First-principles data

r2SCAN meta-GGA run on KMn3CuAs3 (P4/nmm) finished: magnetic moment = 0.00 μB per atom
r²SCAN+rVV10 run on CuSe4S2Br2 (P-1, #2) finished: largest atomic moment = 0.40 μB, magnetisation = 0.00 T, lead of parallel spins over the best other order = -6 meV per magnetic atom
DFT (PBEsol) run on Zr6Co2C5N (Pmmm) finished: density = 6.96 g/cm³, energy above competing phases = 64 meV/atom, states at Fermi level = 0.36 per eV per atom
r²SCAN+U run on K4Fe3GaO8 (Cc, #9) finished: shear modulus = 29 GPa, Young's modulus = 75 GPa
r²SCAN+rVV10 run on Cu2SnO5 (P2, #3) finished: density = 6.41 g/cm³, energy above competing phases = 109 meV/atom, cohesive energy = 4.29 eV/atom, states at Fermi level = 0.13 per eV per atom
r²SCAN+U run on Ti2VO5 (C2/c) finished: volume = 10.7 Å³ per atom
r²SCAN+U+rVV10 run on CrSnF7 (C222_1, #20) finished: largest atomic moment = 2.39 μB, magnetisation = 0.00 T, lead of parallel spins over the best other order = -4 meV per magnetic atom
HSE06 hybrid DFT run on CuCr2S3Br (R-3m, #166) finished: calculated band gap = 1.16 eV
r2SCAN meta-GGA run on LiAlSi2 (Imm2, #44) finished: density = 2.07 g/cm³, energy above competing phases = 73 meV/atom
r²SCAN+rVV10 run on MgSO3·5H2O (P1, #1) finished: density = 1.99 g/cm³, energy above competing phases = 30 meV/atom, cohesive energy = 3.88 eV/atom
r²SCANh run on Pd2TiO6 (Cmmm) finished: magnetic moment = 0.00 μB per atom
r2SCAN meta-GGA run on ordered Ba1.5Sr0.5HfReO6 (Pn-3m, #224) finished: bulk modulus = 183 GPa
r2SCAN meta-GGA run on MoSi3 (Pmma) finished: density = 4.82 g/cm³, energy above competing phases = 95 meV/atom, cohesive energy = 5.17 eV/atom, states at Fermi level = 0.19 per eV per atom
r²SCAN+rVV10 run on Mg2NiP2 (I-42d, #122) finished: volume = 15.7 Å³ per atom
r2SCAN meta-GGA run on HfTi7MnB18 (C2, #5) finished: volume = 8.7 Å³ per atom
G₀W₀@HSE06 with spin-orbit coupling run on chalcopyrite ZnGeSb2 (I-42d), start: HSE06 finished: margin of the class by G0W0 = 0.44 eV, inversion energy by G0W0 (negative if inverted) = 0.44 eV